{"formula": "NaPSSe2", "sg": "Immm", "xc": "r2SCAN meta-GGA", "volume [Å³ per atom]": 28}
{"formula": "CdCu₃Y₂", "sg": "P4mm, tetragonal", "xc": "PET-OMat-S (machine-learned potential)", "volume [Å³ per atom]": 19}